Simulation summary

At the DFT-PBEsol level, NiCuMg2Ge2 in Ibam, no. 72 shows a density of states within about 0.4 eV of the Fermi level of 0.442 states/eV per atom.
At the HSEsol level, AuAg2Pt3Mg6Ba3 in Fmm2, no. 42 shows a density of states within about 0.4 eV of the Fermi level of 0.369 states/eV per atom.
At the AM05 level, SrLa2Cu6 in P6/mmm shows a density of states within about 0.4 eV of the Fermi level of 0.615 states/eV per atom.
At the DFT-r2SCAN level, Hf_Cu^{0} in ZnCuHfMg in F-43m, no. 216 (32-atom host supercell) shows a density of states within about 0.4 eV of the Fermi level of 0.412 states/eV per atom.
At the AM05 level, In4Ni4CaNa in P-1, no. 2 shows a density of states within about 0.4 eV of the Fermi level of 0.633 states/eV per atom.
At the DFT-HSE06 level, IrRh2Al8 in P1 shows a density of states within about 0.4 eV of the Fermi level of 0.265 states/eV per atom.
According to HSE12s, a neutral Pt-on-S antisite (site 2 of 4) in NbSnPt2S8 in C2/m (24-atom cell) (remark: doubtful: the average over energy may be far from the value at the Fermi level itself, and can even change the other way) has a density of states within about 0.4 eV of the Fermi level of 0.151 states/eV per atom.
According to DFT-r2SCAN, Sc4O5 in I4/m, no. 87 has a density of states within about 0.4 eV of the Fermi level of 0.306 states/eV per atom.
According to DFT-PBEsol, Bi_W in ω-WB2 (with 6.25% bismuth) has a density of states within about 0.4 eV of the Fermi level of 0.281 states/eV per atom.
According to DFT-r2SCAN, Va_Ni^{0} in AlNiRuMn in F-43m, no. 216 (32-atom host supercell) has a density of states within about 0.4 eV of the Fermi level of 0.585 states/eV per atom, a spin polarisation near the Fermi level of 56.10 %, a net spin moment of the cell of 32.62 μB and a largest spin moment on one atom of 3.608 μB.
At the N12 level, Ni_Co (next to 8 Si) in Co3MoSi5 in I-4m2, no. 119 (1 of 12 replaced) shows a density of states within about 0.4 eV of the Fermi level of 0.305 states/eV per atom.
According to DFT-PBEsol, TiTa2W5 in I4/mmm has a density of states within about 0.4 eV of the Fermi level of 0.815 states/eV per atom.
At the GFN1-xTB (tight binding) level, Zn_Ga (3-fold site) in GaB3N2P2 in Cm, no. 8 (1 of 4 replaced) shows a density of states within about 0.4 eV of the Fermi level of 0.118 states/eV per atom.
According to DFT-HSE06, Ti3N in R-3c, no. 167 has a density of states within about 0.4 eV of the Fermi level of 0.491 states/eV per atom.
According to r2SCAN-L, Va_N^{0} (next to 6 Ta) in ordered Ta2.5Nb1.5CN in P3m1, no. 156 (48-atom host supercell) has a density of states within about 0.4 eV of the Fermi level of 0.464 states/eV per atom.
According to r2SCAN+D3(BJ), Zr_Hf in HfScTe4 in P2/m, no. 10 (1 of 4 replaced) has a density of states within about 0.4 eV of the Fermi level of 0.376 states/eV per atom.
At the DFT-r2SCAN level, Pd8Co in I4/mmm, no. 139 shows a density of states within about 0.4 eV of the Fermi level of 1.037 states/eV per atom, a spin polarisation near the Fermi level of -30.87 % and a largest spin moment on one atom of 2.365 μB.
At the DFT-r2SCAN level, LaTeO in Cmce, no. 64 shows a density of states within about 0.4 eV of the Fermi level of 0.176 states/eV per atom.
At the DFT-HSE06 level, B_i^{0} in Co7PtSi3Ge in Pm, no. 6 (24-atom host supercell) shows a density of states within about 0.4 eV of the Fermi level of 0.221 states/eV per atom, a spin polarisation near the Fermi level of 8.19 %, a net spin moment of the cell of 14.98 μB and a largest spin moment on one atom of 1.650 μB.
At the DFT-r2SCAN level, FeTeS in P2/m, no. 10 shows a density of states within about 0.4 eV of the Fermi level of 0.612 states/eV per atom.
According to HISS, a neutral Pd vacancy in TaRuPtPd in Pmmm (32-atom cell) has a density of states within about 0.4 eV of the Fermi level of 0.417 states/eV per atom.
According to BEEF-vdW, InIr4Sr2Ge3 in P-4m2, no. 115 has a density of states within about 0.4 eV of the Fermi level of 0.448 states/eV per atom.
At the DFT-PBEsol level, Cu_Ag in AuAgS2 in P-1, no. 2 (1 of 9 replaced) shows a density of states within about 0.4 eV of the Fermi level of 0.178 states/eV per atom.
According to DFT (LDA), AlCo3Y2Ge4 in P-4m2, no. 115 has a density of states within about 0.4 eV of the Fermi level of 0.686 states/eV per atom and a largest spin moment on one atom of 0.000 μB.